DFT results

We ran EAM (force field) on Ag2AuCu2 in No. 8 (remark: doubtful: it relaxed to a cell whose proportions differ from the given one's by over 8%) and found that its bulk modulus is 133 GPa.
When Sn4PbGeSi2 in No. 82 is calculated with GGA-PBEsol, the calculated band gap is 0.0 eV.
When CO2 in No. 62 is calculated with PET-OMAD-S+D3(BJ) (machine-learned potential), the lowest optical phonon at the zone centre (negative if imaginary) is 30.18 cm⁻¹.
In the lab, unstrained RuO2 (P42/mnm) shows a plasma energy of 5.22 eV (Drude term of Drude-Lorentz fit, bulk). When RuO2 in No. 136 (uniaxial strain ε = +1.5% along [100]) is calculated with GGA-PBEsol, the density of states within about 0.2 eV of the Fermi level is 0.588 states/eV per atom, the Drude plasma energy (mean over directions) is 3.641 eV, the resistivity times mean free path, ρλ (mean over directions) is 11.65 10⁻¹⁶ Ω m², the energy relative to the unstrained cell is 0.625 meV/atom and the uniaxial stress, positive in tension is 1.339 GPa.